First-principles data

triclinic SrPb$_{2}$O$_{2}$BrCl (space group P$\bar{1}$) by DFT (LDA) => formation energy -2.03 eV/atom
tetragonal PtCu$_{3}$(100) slab (space group I4/mmm), 7.4 Å film by DFT (LDA) => vacuum work function 5.27 eV